Calculated properties

With r2SCAN with half a core hole, we obtain for an O atom (neighbours Ga at 1.83 Å (which has 4 O), Ga at 1.86 Å (4 O), Ga at 1.89 Å (4 O)) in amorphous GaZnO_x (Ga/Zn = 2/1) (melt-quench model no. 2, without defects, 1 eV smearing, energy calibration from the experimental ZnO peak position) (remark: such values missed their lab check; a learned potential made the glass) an oxygen K-edge photoabsorption onset (defined by σ reaching 0.25 Mb) of 533.35 eV, an intensity-weighted mean energy of the O K-edge absorption (528–548 eV) of 539.60 eV and a position of the only O K-edge absorption peak of 537.5 eV. With optB86b-vdW on r2SCAN geometries, we obtain for La migration by the vacancy mechanism in RuAl (Pm-3m) (on Al's site, paired with a vacancy of Al) (remark: the same calculation in r2SCAN missed its lab check; a structure wasn't relaxed in its final electronic state; an upper bound; the vacancy wasn't relaxed in its final electronic state) a Q at fixed vacancy concentration of 2.60 eV. With r2SCAN+rVV10, we obtain for the etch step (*Ge)2SiCl2 + Cl2(g) → (*Ge)SiCl3 + *GeCl (Cl2 breaking the Si-Ge back bond; once the site has reacted with 1 Cl2) on Cl-terminated Si0.5Ge0.5(100)-(2×1) with one Cl per dimer atom (fourfold-coordinated Si, initially 2.03/2.09 Å from its Cl neighbors and 2.37/2.43 Å from its Ge neighbors, 2.43 Å bond dissociates, 1.22 nm² simulation cell) (remark: includes the strain of a crowded layer; one random arrangement of the alloy) a zero-point energy term ΔZPE in the reaction barrier from the adsorbed state of -0.01 eV, a ZPE(TS) − ZPE(separated reactants) of 0.01 eV, a ZPE correction to the reactant adsorption energy of 0.02 eV and a ΔE_ZPE for forming the product from the separated reactants of 0.04 eV. With r2SCAN-D4/SMD//B3LYP-D4, we obtain for the In-Sb bond-breaking step in wet etching of InSb (modeled by the In(OH)2(H2O)-SbH2 cluster) by liquid water (hydrolysis pathway, in pure water, 3 extra water molecules treated explicitly) (remark: this method missed its lab check; includes the metal's uptake of water; the metal may hold too few waters) a Gibbs energy of the first transition state relative to the separated reactants (2 In-O bonds form and In-Sb breaks, 25 °C) of 99.2 kJ/mol, a Gibbs energy of the intermediate relative to the separated reactants, with the bond broken and no new group other than water on the metal, 25 °C of 85.0 kJ/mol, a Gibbs free energy of the second transition state (H transfer) relative to the separated reactants at 25 °C of 95.1 kJ/mol and a ΔGPC relative to isolated reactants (T = 25 °C) of 50.2 kJ/mol. Calculations on clean IrO2(110) with adsorbed HCl (coverage 0.83 per nm², reacted: split into Cl (on Ir) and H (on O), 1 Cl-H bond opened) with r2SCAN+rVV10 (remark: the thin slab distorts) yield an E_ads,nl (nonlocal dispersion part of the adsorption energy) of -0.20 eV. Calculations on Au on Al's site in wurtzite AlN (P63mc) (charge +2, spin 1, about C3v symmetry, nucleus: Al with 4 N at 1.87 to 1.96 Å, 3.11 Å from the atom with the most spin, mean of 3 alike) with DD-PBE0 on HSE06 geometries (remark: the isotropic part lacks core polarization) yield a ²⁷Al Fermi contact coupling A_iso of 2.13 MHz and a ²⁷Al anisotropic hyperfine constant b (A∥ = a + 2b) of 0.35 MHz. With r2SCAN-D4//ωB97X-D3(BJ), we obtain for the gas-phase dissociative electron attachment e⁻ + LaCp2(SiH3) → LaCp(SiH3)⁻ + Cp (remark: not checked against measurements; a ground state's spin is unsure) a 0 K thermochemical threshold energy of 3.33 eV. Calculations on a Ga atom (bonded to 4 O at 1.82 to 1.87 Å) (the highest in coupling of 3 such) in amorphous InGaO_x (In/Ga = 1/5) (defect-free, melt-quenched sample 4) with r2SCAN with semicore states (remark: such values missed their lab check; a learned potential made the glass) yield a NQCC C_Q for Ga-71 of 20.9 MHz. Calculations on C on the O site complexed with Ti on the Hf site in monoclinic hafnia (charge +1, spin 1/2, on the O site with 3 Hf at a mean 2.08 Å, about C1 symmetry, nucleus: O with 2 Hf at 2.01 to 2.02 Å and 1 Ti at 2.23 Å, 2.59 Å from the atom with the most spin) with HSE06 (remark: this charge is never the stable one; the sign means little, as η is near 1) yield a ¹⁷O quadrupole coupling constant of 0.72 MHz and an asymmetry parameter of the electric-field-gradient (EFG) tensor of 0.96. Calculations on the reaction Zn(SMe2)* + SMe2(g) → Zn(SMe2)2* at a top Zn atom (originally bonded to 4 Cl) on δ-ZnCl2(100) surface (surface unit cell of 1.82 nm²) with ωB97M-V//r2SCAN+rVV10 (remark: not checked against measurements; a state may be metastable) yield an energy change on ligand uptake of -0.32 eV. With r2SCAN on r2SCAN+rVV10 geometries, we obtain for a C atom (bonded to 2 H, N and C; C-N 1.45 Å, C-C 1.53 Å; one of 2 alike) of intact adsorbed SiH2(NEt2)2 on a-InGaZnO4 with OH coverage of 6.9 nm⁻² (coverage = 0.43/nm2) (remark: one small patch, and a learned potential made the glass; the surface is metastable, as it has a lower form; at best metastable, as a reacted form is lower; a bond of the surface opens) a Bader effective charge of carbon in the ground state of 0.42 e, a Bader atomic charge q(C) in the core-hole final state, hole charge counted of -0.73 e and a core-hole-induced increase in the adsorbate's Bader electron count (overestimates CT) of 0.10. With r2SCAN+rVV10, we obtain for hydroxylated monoclinic ZrO2(001) with 7.5×10¹⁴ bridging OH/cm², after adsorbing 7.5×10¹⁴ HF/cm² (surface unit cell of 1.07 nm²) (remark: a rebuilt layer, which a real surface needn't reach; from a provisional projection) an average F–Zr ICOHP of added F bonded to 1 Zr of -4.59 eV and an average F–Zr ICOBI of added F atoms coordinated to 1 Zr of 0.52. With PBEsol (partly with r2SCAN force constants) + T-matrix and Boltzmann transport, we obtain for B on Se's site in zinc-blende ZnSe (F-43m) (charge -1, 2 unpaired electrons, no free-carrier scattering, 1e20 defects/cm³) (remark: the same calculation in r2SCAN missed its lab check on dopants that give free carriers; leaves out scattering by the defect's spin or reorientation; from a small supercell, whose images affect the defect strongly) a mean phonon-defect scattering rate at 0.5 THz (mass perturbation only) of 0.020 ns⁻¹, a mean phonon-defect scattering rate at 1 THz (mass perturbation only) of 0.36 ns⁻¹, a mean phonon-defect scattering rate at 1.5 THz (mass perturbation only) of 2.3 ns⁻¹, a mean phonon-defect scattering rate at 2 THz (mass perturbation only) of 11 ns⁻¹ and a mean phonon-defect scattering rate at 3 THz (mass perturbation only) of 28 ns⁻¹. With LAK on r2SCAN geometries, we obtain for a Zn atom (bonded to 4 O; 3.78 Å from the defect) at an O vacancy (charge +2; the missing O was bonded to 2 Ga and 1 Zn; nearest metals Ga at 3.0 Å, Zn at 3.0 Å, Ga at 3.0 Å, Ga at 3.0 Å and Ga at 3.7 Å) in amorphous GaZnO_x (Ga/Zn = 1/1) (remark: such values missed their lab check; a learned potential made the glass; includes a lasting rearrangement of the glass) a ⁶⁷Zn quadrupole coupling C_Q (eQV_zz/h) of 13.9 MHz. Calculations on the reaction Sn-O-H* + TiCl4 → Sn-O-TiCl3* + HCl (next cycle's ligand exchange; following O-H* + SnCl4 → O-SnCl3* + HCl and then O-SnCl3* + H2O → O-SnCl2(OH)* + HCl and then O-SnCl2(OH)* + H2O → O-SnCl(OH)2* + HCl and then O-SnCl(OH)2* + H2O → O-Sn(OH)3* + HCl; the grafted Sn is bonded to one O and one OH of the surface) on α-cristobalite SiO2(101) with 4.9 single silanols per nm² (1.63 nm² cell) with HSE06-D3(BJ)//r2SCAN+rVV10 (remark: the starting surface has a lower form) yield a lowest unoccupied energy level of the product slab with respect to vacuum, without any gaseous by-product of -3.50 eV. Calculations on the etch step (*Ge)(*GeH)GeCl2 + Cl2(g) → (*GeH)GeCl3 + *GeCl (Cl2 breaking the Ge-Ge back bond; once the site has reacted with 1 HCl) on Ge(110):H with one H per top Ge (surface unit cell of 1.36 nm²) with ωB97M-V//r2SCAN+rVV10 (remark: not checked against measurements) yield a reaction energy ΔEr from the isolated reactants to the product of -3.61 eV. Calculations on Li on the Ga site complexed with Ti on the Ga site in monoclinic gallium(III) oxide (charge 0, spin 1/2, on the Ga site with 4 O at a mean 1.84 Å and the Ga site with 6 O at a mean 2.00 Å, about C1 symmetry, nucleus: O with 3 Ga at 1.85 to 2.00 Å, 2.51 Å from the atom with the most spin) with HSE06 yield a smallest-magnitude principal value of the ¹⁷O hyperfine tensor of -9.81 MHz, a ¹⁷O A-tensor eigenvalue of intermediate magnitude of -9.89 MHz, a largest-magnitude principal value of the ¹⁷O hyperfine tensor of -76.2 MHz and an A_iso^core(¹⁷O) of 18.7 MHz. With r2SCAN-D4/SMD//B3LYP-D4 with 12 explicit outer waters, we obtain for Hg(NO3)(H2O)5+ + NO3- = Hg(NO3)2(H2O)4 + H2O (aqueous) (ligand, in any protonation state: nitrate) (remark: the same calculation in ωB97M-V/SMD missed its lab check; the method's mean absolute error on like measurements is 2.9 log units) a binding constant expressed as log10 K at 25 °C of -1.1. Calculations on wurtzite AlN with Mg on 8.33% of the cation sites and Hf on 8.33% of the cation sites ((0001) film at 0% biaxial strain, one quasi-random Al40Mg4Hf4N48 cell, uniform polarization reversal through the layered hexagonal structure) with r2SCAN+rVV10 (remark: not checked against measurements) yield a polarization reversal barrier of 323.4 meV per formula unit, a relative energy of the reversed state (initial state = 0, dopants not redistributed) of 4.2 meV per formula unit and a Ps = ΔP/2 along the c axis of 124.3 μC cm⁻². With transition-state theory with Eckart tunneling on r2SCAN-D4//ωB97X-D3(BJ), we obtain for gas-phase abstraction from Zn(C2H5)2 by atomic oxygen to form Zn(C2H4)(C2H5) and OH (remark: in ωB97M-V at 300 °C it's limited by collisions, so only an upper bound; overstated, as the saddle lies below the reactants; the pair may be trapped as a complex) a log₁₀ of the rate coefficient in cm³ molecule⁻¹ s⁻¹ at 100 °C in the high-pressure limit of -9.2, a log₁₀ of the rate coefficient in cm³ molecule⁻¹ s⁻¹ at 200 °C in the high-pressure limit of -9.2, a log₁₀ of the rate coefficient in cm³ molecule⁻¹ s⁻¹ at 300 °C in the high-pressure limit of -9.1 and a log₁₀ of the rate coefficient in cm³ molecule⁻¹ s⁻¹ at 400 °C in the high-pressure limit of -9.1. Calculations on Sc on the Si site in beta-silicon nitride (charge 0, spin 1/2, about Cs symmetry, nucleus: Si with 4 N at 1.66 to 1.77 Å, 3.61 Å from the atom with the most spin, mean of 2 alike) with r2SCAN on HSE06 geometries yield a local spin population from Voronoi analysis of 0.000 electrons. Calculations on an O atom (bonded to 1 In and 3 Zn at 1.89 to 2.23 Å) in amorphous In-Zn oxide (In:Zn = 1:5) (defect-free, quenched sample 6) with r2SCAN with semicore states (remark: such values missed their lab check; a learned potential made the glass) yield a ¹⁷O quadrupole coupling constant (C_Q) of 5.00 MHz. With HSE06, we obtain for Os on the Sn site in rutile stannic oxide (P42/mnm) (energetically preferred configuration in each charge state) (remark: not checked against measurements) a lowest principal value of the force dipole tensor at defect charge q = +2, Fermi level at the top of the valence band (positive when it dilates the crystal) of -7.8 eV, an intermediate principal value of the elastic dipole tensor (positive = expansive) for charge state +2, Fermi level at the VBM of -7.6 eV and a largest eigenvalue of the defect force-dipole tensor at charge +2, with the Fermi level at the valence band edge (positive when the defect expands the lattice) of -1.3 eV. With HSE06 ΔSCF on r2SCAN+rVV10 geometries, we obtain for a Si atom (in C5H16NSi, which has no bond to the surface; bonded to 3 C and N) of reacted SiMe3(NMe2) (turned into C5H16NSi (with H from the slab, with no bond to the surface)) on zinc-blende ZnS(110), with one H2S for each top Zn, a third of them split into SH and H (coverage 0.82 per nm²) (remark: its lab check passed, but had no case like this; the surface is metastable, as it has a lower form; other products may be lower) an EB(Si 2p3/2) (adsorbate-free surface E_vac = 0, calibrated to one experimental line) of 107.23 eV. With RPBE + transition-state theory with a kT/h prefactor, we obtain for an N dangling bond (backed by two Si and one Ga) near the interface of Si3N4 on the polar faces of Al0.25Ga0.75N (1.4 Å into the amorphous Si3N4 from interface 1, the metal face, (0001), of Al0.25Ga0.75N against Si3N4, total charge 0, reaction: N-H → bare N + H on a nearby anion) (remark: one path at one site in one model; a route with other bond changes is lower; not checked against measurements) a log10 of the ZPE-corrected forward rate constant in s⁻¹ at 125 °C of 0.5 and a log10 of the ZPE-corrected forward rate constant in s⁻¹ at 400 °C of 5.8. With binary-encounter-Bethe (BEB) theory on G0W0 levels//ωB97X-D3(BJ), we obtain for gaseous TiCpH3 (name: (cyclopentadienyl)trihydridotitanium) (remark: not checked against measurements) a maximum total EI cross section of 16.9 Å² and an electron energy E_max at peak ionization cross section of 72 eV. With PBEsol on r2SCAN geometries, we obtain for vacancy-mediated migration of Hf in Zr (zirconium) (P63/mmc) (on the Zr sublattice, in a pair with one Zr vacancy) (remark: the same calculation in r2SCAN missed its lab check on differences between solutes) an activation energy for diffusion including vacancy formation, thermal equilibrium vacancies of 2.90 eV and a Q at fixed vacancy concentration of 0.72 eV. Calculations on an In atom (neighbours O at 2.16, 2.25, 2.31, 2.33 and 2.34 Å; H at 1.87 Å; nearest metal Zn at 2.88 Å; 1.87 Å from the defect) at an O vacancy holding one H (charge -1; as H on metal; the missing O was bonded to 1 In, 1 Ga and 1 Zn; nearest metals Ga at 1.8 Å, Zn at 1.9 Å, Zn at 2.5 Å, In at 2.7 Å and Ga at 3.6 Å) in a-InGaZnO (In:Ga:Zn = 2:1:2) with LAK ΔSCF on r2SCAN geometries (remark: not checked against measurements; a learned potential made the glass; it may ionize in a larger cell; metals trap two of the electrons, and in HSE06 such forms are almost never as stable as charge +1; without the cell's charged background, about 0.2 eV higher per unit of positive charge) yield an In 3d BE shift vs. mean In BE of the defect-free film of -0.05 eV. With HSE06 (partly with r2SCAN force constants) + T-matrix and Boltzmann transport, we obtain for W on the Ge site in rutile germania (charge state +2, free-carrier scattering neglected, defect concentration 1 × 10²⁰ cm⁻³) (remark: the same calculation in r2SCAN missed its lab check on dopants that give free carriers) a mean phonon-defect scattering rate at 1.5 THz (mass perturbation only) of 0.46 ns⁻¹, a mean phonon-defect scattering rate at 2 THz (mass perturbation only) of 1.8 ns⁻¹, a mean phonon-defect scattering rate at 3 THz (mass perturbation only) of 24 ns⁻¹, a mean phonon-defect scattering rate at 4 THz (mass perturbation only) of 130 ns⁻¹, a mean phonon-defect scattering rate at 6 THz (mass perturbation only) of 46 ns⁻¹ and a mean phonon-defect scattering rate at 8 THz (mass perturbation only) of 31 ns⁻¹. With harmonic transition-state theory on r2SCAN+rVV10//rev-vdW-DF2, we obtain for MoO(NH2)Cl3_ads + H_ads → MoO(NH2)Cl2_ads + HCl_ads on Mo2N(001) (β phase, Mo/N-terminated) (remark: the same calculation in rev-vdW-DF2 missed its lab check on barriers; a much lower path may exist; the path's real top is probably higher; only an estimate, as no saddle converged) a log10 of the forward rate coefficient in s⁻¹ per surface site at 200 °C, for unit coverages of the reactants of -35.1, a log10 of the forward rate coefficient in s⁻¹ per surface site at 300 °C, for unit coverages of the reactants of -26.6, a log10 of the forward rate coefficient in s⁻¹ per surface site at 400 °C, for unit coverages of the reactants of -20.7 and a log10 of the reverse rate constant in s⁻¹ at 300 °C, per site at unit coverages of -16.7. With r2SCAN+rVV10//rev-vdW-DF2, we obtain for CH3CH2CH2(a) → CH3CH2CH(a) + H(a) on the Rh(100) facet (remark: the same calculation in rev-vdW-DF2 missed its lab check) an activation barrier relative to the adsorbed reactant of 0.24 eV. Calculations on an O atom (bonded to C and Ti, and to Mo of the surface; one of 2 alike) of intact adsorbed Ti(OiPr)4 on adsorbate-free Mo (110) facet (coverage = 0.65/nm2) with RPBE ΔSCF on r2SCAN+rVV10 geometries (remark: its lab check passed, but had no case like this) yield an O 1s core-level binding energy (CLBE, Fermi-level reference, aligned to one measured peak) of 531.64 eV.